We ran PBEsol on Cs2YSbTe4 (space group P2/m) and found that its formation energy is -0.96 eV/atom. We ran BLYP on BaZrPt (space group P4/nmm) and found that its formation energy is -0.88 eV/atom. We ran HSE06 on orthorhombic HfTa2W3 (space group Amm2) (remark: doubtful: it includes the strain energy of another functional's geometry) and found that its formation energy is 0.07 eV/atom. We ran TM on rhombohedral Ir2PtAl4 (space group R-3m) (remark: doubtful: it includes the strain energy of another functional's geometry) and found that its formation energy is -0.82 eV/atom. When rhombohedral Ga4AlPSb4 (space group R3m) is calculated with TPSS (remark: doubtful: it includes the strain energy of another functional's geometry), the formation energy is -0.14 eV/atom. We ran TPSS on tetragonal LiYS2 (space group P4/mmm) and found that its formation energy is -1.90 eV/atom. We ran r2SCAN+SOC on hexagonal TiNbSiC (space group P63mc) and found that its formation energy is -0.77 eV/atom. We ran PBEsol+D3 on rhombohedral CsRb2BiF6 (space group R3) and found that its formation energy is -2.91 eV/atom. We ran revTPSS on hexagonal WMoTiC3 (space group P-6) (remark: doubtful: it includes the strain energy of another functional's geometry) and found that its formation energy is -0.20 eV/atom. We ran r2SCAN+D3(BJ) on trigonal Hg4STe3 (space group P3m1) and found that its formation energy is -0.16 eV/atom. We ran PBEsol on BeZnPb2SbPAs2 (space group P1) and found that its formation energy is 0.05 eV/atom. When tetragonal Ir2Rh3Al5 (space group P4/mmm) is calculated with vdW-DF3-opt2 (remark: doubtful: it includes the strain energy of another functional's geometry), the formation energy is -1.02 eV/atom. When cubic AgCdIrH6 (space group F-43m) is calculated with r2SCAN, the formation energy is -0.01 eV/atom. We ran PET-OMAD-S (machine-learned potential) on tetragonal Hf2PdAu3 (space group P4mm) and found that its formation energy is -0.71 eV/atom. We ran HSE06 on Sn2SiGe2 (space group R3m) and found that its formation energy is 0.09 eV/atom. When tetragonal MgPtGa3 (space group I4mm) is calculated with vdW-DF2, the formation energy is -0.33 eV/atom.